free-standing Hf0.5Zr0.5O2 slab (parent phase: polar orthorhombic Pca21, orientation: (101), cation layers: 8), polarization along the c axis, alternating Hf/Zr layers, per 37 Å² surface cell: 3 adsorbed H2O per side, 1 H⁺ moved from the positive to the negative side by r2SCAN+rVV10 (remark: not checked against measurements; the bare film is only metastable; sensitive to the arrangement of H) => IE shift vs. bare film (from bulk Ev, avg. of both faces) -1.14 eV